First-principles data

Calculations on the intermediate in the aqueous cleavage of the B-O bond of B(OH)2-OSi(OH)3 (a cluster model of borosilicate glass) by OH⁻ (no further explicit waters, etchant at 1 mol/L, associative path; at this point: adduct) with ωB97M-V/SMD//B3LYP-D4 yield a B(central)–O(leaving) Wiberg index of 0.72, an IAO partial charge of the central B of 0.89 e and an IAO partial charge of the leaving oxygen atom of -0.95 e. Calculations on the third transition state in the aqueous cleavage of the B-O bond of B(OH)2-OSi(OH)3 (a cluster model of borosilicate glass) by HF (2 further explicit waters, etchant at 1 mol/L, associative path; at this point: B-O breaks) with ωB97M-V/SMD//B3LYP-D4 yield a B(central)–O(leaving) Wiberg index of 0.30, an IAO partial charge of the central B of 1.00 e and an IAO partial charge of the leaving oxygen atom of -0.83 e.